First-principles data

[optB88-vdW//rev-vdW-DF2] splitting of surface-bound C6H6 into surface-bound cyclo[CCHCHCHCHCH] and one H adatom on the (0001) face of ruthenium (remark: not checked against measurements): reaction energy (each species adsorbed separately) = 0.35 eV
[ωB97M-V//r2SCAN+rVV10] a-SiO2 (4.1 OH/nm²), reaction [C2F3O2]* + Mo(CO)6 → [C2F3O2]Mo(CO)5* + CO at a full inhibitor layer of CF3COOH (bound by CF3COOH + OH* → C2O2F3* + H2O; 3.4 per nm²), 1.45 nm² of surface per supercell (remark: not checked against measurements; one patch of a glass that a learned potential made; the slab has a lower form): reaction energy (from the separated reactants to the adsorbed products) = 0.39 eV, reaction energy (from the separated reactants to the separated products) = 0.53 eV